{"formula": "CaZn2Sn2", "sg": "I4/mmm", "xc": "r2SCAN", "density of states within about 0.2 eV of the Fermi energy [states/eV per atom]": 0.198}
{"formula": "ordered Zr0.5Ti0.5Pd", "sg": "#123", "xc": "HSEsol", "density of states within about 0.2 eV of the Fermi energy [states/eV per atom]": 0.656, "Fermi velocity averaged over the Fermi surface [10⁵ m/s]": 4.939}
{"formula": "SrPd5Bi2", "case": "(001) film, about 12 Å thick (on the ordered crystal's own axes)", "xc": "r2SCAN", "density of states within about 0.2 eV of the Fermi energy [states/eV per atom]": 0.576}
{"formula": "Mg2Pt3Al", "sg": "Cmmm", "case": "(010) surface, 12.3 Å film", "xc": "HSE06", "density of states within about 0.2 eV of the Fermi energy [states/eV per atom]": 0.278}